{"formula": "PdPTe", "sg": "Cm", "case": "(010) surface, 3.6 Å film", "xc": "PBEsol", "workfunction [eV]": 4.66}